DFT results

r2SCAN run on Ni2Al3 (space group P-3m1), Br migration by the interstitial mechanism, at rest Br takes a site of Ni and pushes that atom out, at the highest saddle for diffusion within the (001) plane, Br next to 8 Al and 5 Ni finished: shortest bromine-aluminum distance = 2.48 Å, shortest bromine-nickel distance = 2.50 Å, distance between the Br atom and the closest Al site of the perfect lattice = 2.15 Å, Br jump distance = 1.33 Å